Calculated properties

## (111) surface of silicon with every outermost atom terminated by a single hydrogen atom, etch step (*Si)GeCl3 → *SiCl + GeCl2(g) (GeCl2 leaving), simulation box with 1.15 nm² in-plane area
transition-state theory on r2SCAN+rVV10 results
remark: this method missed its lab check on barriers
log10 of the rate constant of crossing the barrier in s⁻¹ (25 °C): -6.7
log10 of the rate constant of crossing the barrier in s⁻¹ (250 °C): 1.8
log10 of the rate constant of crossing the barrier in s⁻¹ (600 °C): 6.4

## otherwise H-covered Si(110), reaction GeCl2(g) → GeCl2* (addition to dangling bonds; the Ge atom bridges the two sites) at two bonded surface atoms (bare Ge and bare Ge), 1.25 nm² cell
transition-state theory on HSE06-D3(BJ)//r2SCAN+rVV10 with a CCSD(T) cluster correction results
remark: r2SCAN+rVV10 missed its lab check on barriers; a barrierless path may exist
log10 of the rate constant of crossing the barrier in s⁻¹ (from the adsorbed state, 1000 °C): 11.6

## SiO₂(101) (α-cristobalite) with a surface hydroxyl density of 4.9 nm⁻² in the form of single silanols, etch step (*NH)(*O)2SiF + HF(g) + HF(g) → (*O)2SiF2···*NH2 + HF(g) (HF adding across the Si-N back bond, with a second HF as the proton's relay; NH in place of one of the site's O neighbours), periodic surface cell, 1.63 nm² in area
transition-state theory on r2SCAN+rVV10 results
remark: this method missed its lab check on barriers; the products lie above the transition state
log10 of the rate constant of crossing the barrier in s⁻¹ (from the adsorbed state, 25 °C): 2.9
log10 of the rate constant of crossing the barrier in s⁻¹ (from the adsorbed state, 250 °C): 6.7
log10 of the rate constant of crossing the barrier in s⁻¹ (from the adsorbed state, 600 °C): 8.7